Compound & Space group & Method & Mean distance from the Sc site to its 6 nearest neighbours [Å] \\
\hline
ScVO$_4$ (scandium vanadate) & P2/c, #13 & hybrid DFT (HSE06) & 2.191 \\